| Compound | Case | Method | Remark | Result |
|---|---|---|---|---|
| tetragonal Ag4SiO4(101) with a FeB-type TiB(101) overlayer | - | r²SCAN+rVV10 | this method failed a lab check: work of separation | work per unit area to separate the interface into two free surfaces 4.69 J/m2 |
| MgPSe3/MoSi2N4 van der Waals heterostructure | - | r²SCAN+rVV10 | - | interfacial binding energy (E_b) 15.33 meV/Å²; van der Waals gap 3.426 Å; interface dipole 0.085 eV |
| wurtz-stannite Cu2MgSiSe4(010) with a hexagonal TaB2(10-12) overlayer | - | r²SCAN+rVV10 | - | d_min (film–substrate) 2.08 Å; interface dipole -0.39 eV |
| AlAsP (P fraction 0.4375)–Ge heterointerface, pseudomorphic on Ge(110) | - | HSE06 + SOC | this method failed a lab check: barrier for electrons | conduction band offset ΔE_c (positive if lower in AlAs0.5625P0.4375) 0.124 eV |
| cubic LaAlO3(110) with a cubic PbSe(110) overlayer | - | r²SCAN+rVV10 | - | work per unit area to separate the interface into two free surfaces 0.58 J/m2; d_min (film–substrate) 2.43 Å; interface dipole -0.18 eV |
| β-(Al0.125Ga0.875)2O3–β-Al1.25In0.5Ga0.25O3 heterointerface, pseudomorphic on β-In0.25Ga1.75O3(001) | - | a dielectric-dependent hybrid + SOC | - | conduction band offset ΔE_c (positive if lower in β-(Al0.125Ga0.875)2O3) 0.349 eV; theoretical band gap of β-(Al0.125Ga0.875)2O3 4.956 eV; theoretical band gap of β-Al1.25In0.5Ga0.25O3 5.525 eV |
| a-Sc0.8Dy0.2O0.91N0.39/GaN gate stack | - | dielectric-dependent PBE0 | a learned potential made the glass; 4f levels left out | theoretical E_g of the dielectric 3.837 eV |
| antiferroelectric PbZrO3(100) with a hexagonal C(0001) overlayer | - | r²SCAN+rVV10 | - | d_min (film–substrate) 2.99 Å; interface dipole -0.53 eV |
| In0.875Al0.125As0.6875P0.3125–InP heterointerface, pseudomorphic on InP(001) | - | HSE06 + SOC | - | conduction band offset ΔE_c (positive if lower in In0.875Al0.125As0.6875P0.3125) 0.151 eV; valence band offset ΔE_v (positive if lower in InP) 0.339 eV; theoretical band gap of In0.875Al0.125As0.6875P0.3125 0.894 eV; theoretical band gap of InP 1.384 eV |
| Al in place of Ge or Si at the interface of Si0.75Ge0.25 on Si(110) | 1.19×10¹⁴ per cm² | hybrid DFT (HSE06) | the alloy is an ordered stand-in | site energy w.r.t. the main interface site (substitutional, bulk-like Si) 0.16 eV; site energy when replacing silicon in the second atomic layer of Si0.75Ge0.25, with the main interface site taken as zero 0.00 eV; site energy when replacing silicon in the interior of Si0.75Ge0.25, with the main interface site taken as zero -0.02 eV |
| CaTiO3(001) (orthorhombic perovskite structure)/Os(0001) interface | - | r²SCAN+rVV10 | - | interlayer distance at the interface 1.69 Å |
| B1 NaH(100) with an orthorhombic RuSb2(101) overlayer | - | r²SCAN+rVV10 | - | work per unit area to separate the interface into two free surfaces 0.86 J/m2; d_min (film–substrate) 1.69 Å; interface dipole 2.59 eV |